Calculated properties

The point defect B_Ge in alpha-quartz germania in P3121 was studied in HSE06 hybrid DFT (remark: the carriers may be the host's own; a charge may not be stable; not checked against measurements), where its maximum stable charge state equals 1 e.